Calculated properties

gaseous BrF, name: bromine monofluoride by ωB97X-D3(BJ) → distance between the bromine and fluorine atoms 1.756 Å